Formula; Space group; Case; Theory; Remark; γ_surf [J/m^2]
Ga4AlN3P2; C2; (100) surface, 15.4 Å film; HISS; doubtful: it includes the strain energy of another functional's geometry; 2.31